Simulation summary

formula & case & theory & result \\
\hline
gaseous Si2H5(NiPr2) & name: (diisopropylamino)disilane & ωB97X-D3(BJ) & least positive Hirshfeld charge on one CH3 group 0.01 e; most positive Hirshfeld charge on one CH3 group 0.02 e; least positive Hirshfeld charge on one CH group 0.06 e; most positive Hirshfeld charge on one CH group 0.07 e; Hirshfeld charge on the N atom -0.24 e; Hirshfeld charge on the SiH2 group 0.10 e \\
gaseous HMe-amd⁺ & doublet, cation of: N,N'-dimethylacetamidine & ωB97X-D3(BJ) & least positive Hirshfeld charge on one CH3 group 0.20 e; most positive Hirshfeld charge on one CH3 group 0.26 e; Hirshfeld charge on the N atom that bears no H -0.04 e; Hirshfeld charge on the C atom that bears no H 0.18 e; Hirshfeld charge on the NH group 0.16 e; lowest Hirshfeld spin population on one CH3 group 0.03 \\
gaseous nacnac⁻ & singlet, anion of: the neutral radical of the N,N'-dimethyl-2,4-pentanediiminato ligand & ωB97X-D3(BJ) & least positive Hirshfeld charge on one CH3 group -0.04 e; most positive Hirshfeld charge on one CH3 group -0.03 e; least positive Hirshfeld charge on one N atom -0.33 e; most positive Hirshfeld charge on one N atom -0.29 e; least positive Hirshfeld charge on one C atom that bears no H -0.01 e; most positive Hirshfeld charge on one C atom that bears no H 0.00 e \\
gaseous hmds & name: bis(trimethylsilyl)aminyl radical & ωB97X-D3(BJ) & least positive Hirshfeld charge on one CH3 group -0.09 e; most positive Hirshfeld charge on one CH3 group -0.08 e; Hirshfeld charge on each Si atom 0.41 e; Hirshfeld charge on the N atom -0.32 e; lowest Hirshfeld spin population on one CH3 group 0.00; highest Hirshfeld spin population on one CH3 group 0.04 \\
gaseous guan⁻ & singlet, anion of: the neutral radical of the N,N'-diisopropyl-2-dimethylamidoguanidinato ligand & ωB97X-D3(BJ) & least positive Hirshfeld charge on one CH3 group -0.07 e; most positive Hirshfeld charge on one CH3 group 0.03 e; least positive Hirshfeld charge on one CH group -0.03 e; most positive Hirshfeld charge on one CH group -0.02 e; least positive Hirshfeld charge on one N atom -0.32 e; most positive Hirshfeld charge on one N atom -0.17 e \\
gaseous HNiPr2⁺ & doublet, cation of: diisopropylamine & ωB97X-D3(BJ) & least positive Hirshfeld charge on one CH3 group 0.11 e; most positive Hirshfeld charge on one CH3 group 0.13 e; Hirshfeld charge on each CH group 0.12 e; Hirshfeld charge on the NH group 0.29 e; lowest Hirshfeld spin population on one CH3 group 0.02; highest Hirshfeld spin population on one CH3 group 0.08 \\
gaseous EtCOMe⁺ & doublet, cation of: 2-butanone & ωB97X-D3(BJ) & least positive Hirshfeld charge on one CH3 group 0.15 e; most positive Hirshfeld charge on one CH3 group 0.29 e; Hirshfeld charge on the CH2 group 0.20 e; Hirshfeld charge on the C atom that bears no H 0.27 e; Hirshfeld charge on the O atom 0.09 e; lowest Hirshfeld spin population on one CH3 group 0.03 \\
gaseous Hnacnac⁺ & doublet, cation of: N,N'-dimethyl-2,4-pentanediimine (enamine) & ωB97X-D3(BJ) & least positive Hirshfeld charge on one CH3 group 0.12 e; most positive Hirshfeld charge on one CH3 group 0.23 e; least positive Hirshfeld charge on one C atom that bears no H 0.08 e; most positive Hirshfeld charge on one C atom that bears no H 0.13 e; Hirshfeld charge on the NH group 0.12 e; Hirshfeld charge on the CH group 0.11 e \\
gaseous α-terpinene & name: 1-isopropyl-4-methyl-1,3-cyclohexadiene & ωB97X-D3(BJ) & least positive Hirshfeld charge on one CH3 group 0.01 e; most positive Hirshfeld charge on one CH3 group 0.03 e; least positive Hirshfeld charge on one C atom that bears no H -0.02 e; most positive Hirshfeld charge on one C atom that bears no H -0.01 e; least positive Hirshfeld charge on one CH group -0.03 e; most positive Hirshfeld charge on one CH group 0.01 e \\
gaseous OiPr & name: isopropoxyl radical & ωB97X-D3(BJ) & least positive Hirshfeld charge on one CH3 group 0.02 e; most positive Hirshfeld charge on one CH3 group 0.06 e; Hirshfeld charge on the CH group 0.05 e; Hirshfeld charge on the O atom -0.13 e; lowest Hirshfeld spin population on one CH3 group 0.01; highest Hirshfeld spin population on one CH3 group 0.10 \\
gaseous α-terpinene⁺ & doublet, cation of: 1-isopropyl-4-methyl-1,3-cyclohexadiene & ωB97X-D3(BJ) & least positive Hirshfeld charge on one CH3 group 0.07 e; most positive Hirshfeld charge on one CH3 group 0.16 e; least positive Hirshfeld charge on one C atom that bears no H 0.10 e; most positive Hirshfeld charge on one C atom that bears no H 0.11 e; least positive Hirshfeld charge on one CH group 0.04 e; most positive Hirshfeld charge on one CH group 0.10 e \\